Computed values

When BaHSeBr (Cmc21) is calculated with HSE, the theoretical band gap Eg is 4.15 eV.